compound, case, theory, remark, Mo 3d5/2 core-level binding energy relative to E_F (calibrated against one experimental peak) [eV], ΔE_B(Mo 3d5/2) relative to the substrate line [eV], initial-state Mo 3d5/2 chemical shift referenced to the substrate signal [eV], final-state term of ΔE_B(Mo 3d5/2) relative to the substrate peak [eV]
clean Mo(110), "surface Mo atom (bonded to 10 Mo, and to Si of the adsorbate; level with the adsorbate-free surface's top heavy atom; one of 4 alike) beside reacted SiBr4 (split into BrSi (on Mo) and 3 × Br (on Mo)), surface coverage 0.89 nm⁻²", r²SCAN ΔSCF on r²SCAN+rVV10 geometries, "its lab check passed, but had no case like this; other products may be lower", 227.57, -0.32, -0.29, -0.03